Computed values

triclinic Ca3Al3N5 (No. 2) / HSE06 / volume per atom: 13.2 Å3/atom
orthorhombic ordered Hf0.5Ti0.5O2 (No. 18), Cu_i defect / the study of a defect (r2SCAN, against HSE06's band edges, with one trapped carrier's self-interaction removed) / energy of formation of the defect with the Fermi energy at the gap centre, in the growth limit that favours it: 0.52 eV / interstitial formation energy at mid-gap (elemental reference): 0.52 eV
triclinic ordered YW0.0625Mo0.9375O3 (No. 2) / r2SCAN+U / maximum local magnetic moment: 1.67 μ_B / μ_0M: 0.00 T / lowest energy among non-FM spin configurations, referenced to FM: -61 meV per magnetic atom
RbTbMo2O8 (C2/c) / HSE06 / heat of formation: -2.42 eV atom⁻¹
orthorhombic Nb3SnH (013) surface (No. 40) / r2SCAN / E_surf: 2.08 J/m²
hexagonal MoNiP2 (No. 194), C_i defect / r2SCAN / binding energy of a single interstitial C atom: -3.72 eV / relaxation volume of one C interstitial: 10.8 Å3 / change in total magnetic moment of the cell on adding one C atom: 0.00 μ_B
orthorhombic Mn2Ni5Ge (No. 55) / r2SCAN / maximum local magnetic moment: 3.63 μ_B / μ_0M: 1.29 T / spin polarization ratio at the Fermi energy (absolute value): 0.00 % / lowest energy among non-FM spin configurations, referenced to FM: 40 meV per magnetic atom
C49-titanium disilicide, dilute solid solution of sulfur / r2SCAN / solution energy of S on the Si site: 0.79 eV / heat of solution of sulfur on the silicon sublattice at the solubility limit: 2.52 eV / relaxation volume of S on the Si site: 2.8 Å3
tetragonal Zr5Hg3 (No. 140) / r2SCAN / heat of formation: -0.21 eV atom⁻¹
monoclinic MgNiGa2Cr2O8 (No. 5), ion: Cu, by: interstitial, directions: 1 / r2SCAN+U (on a learned potential's structures, which DFT didn't relax again where its forces were small, with any size correction from that potential's own relaxations) (remark: here with no correction for the supercell's size) / diffusion barrier of interstitial copper along the most favourable path: 0.588 eV
cubic Gd3HgC (100) surface (No. 221) / r2SCAN (remark: on the Gd2C side of (100), with the saddle 0.11 eV below the gas) / DFT-r2SCAN reaction barrier for NH3 dissociation starting from the free molecule and clean surface: 0.00 eV
12R-Rb2LiFeF6 (02-27) surface / r2SCAN+U (remark: may be polar) / E_surf: 0.43 J/m²
NaGaTe2 (I4/mcm), (100) surface / r2SCAN / r2SCAN molecular adsorption energy of CH4: -0.09 eV
Sc4CoGe8 (Pmm2) / PBEsol / shear elastic modulus: 57 GPa / modulus of elasticity: 143 GPa
Lu3InN2 (P63/mmc) / HSE06 / calculated bandgap energy: 0.00 eV
Ca16Zr15WO48 (P-1) / r2SCAN0 / calculated bandgap energy: 2.82 eV
monoclinic Pd8Ga2Te (No. 12) / r2SCAN / heat of formation: -0.45 eV atom⁻¹
rhombohedral SbSiTe3 (No. 148) / r2SCAN / volume per atom: 34.2 Å3/atom
Sr3Al3N5 (P-1) / r2SCAN+rVV10 / B_0: 115 GPa
monoclinic PaMoO5 (No. 15) / r2SCAN / density: 6.98 g/cm3 / energy above the convex hull of competing phases: 57 meV per atom / cohesive energy per atom: 6.67 eV atom⁻¹
Zr2AlSi (Amm2), (111) surface, sites: 2 / RPA, on RPBE's structures / RPA adsorption energy of CO: -1.46 eV
orthorhombic ordered Fe3Ga0.5Al0.5 (No. 65) / r2SCAN / maximum local magnetic moment: 2.59 μ_B / μ_0M: 1.75 T / spin polarization ratio at the Fermi energy (absolute value): 49 % / lowest energy among non-FM spin configurations, referenced to FM: 44 meV per magnetic atom
triclinic In24VSi11S36 (No. 1) / r2SCAN (remark: the magnetic order is undecided) / maximum local magnetic moment: 0.93 μ_B / μ_0M: 0.01 T / lowest energy among non-FM spin configurations, referenced to FM: 0.0 meV per magnetic atom
CuAs (P63/mmc) / r2SCAN / density: 7.28 g/cm3 / energy above the convex hull of competing phases: 62 meV per atom / cohesive energy per atom: 3.33 eV atom⁻¹ / electronic density of states at the Fermi level N(E_F): 0.42 per eV per atom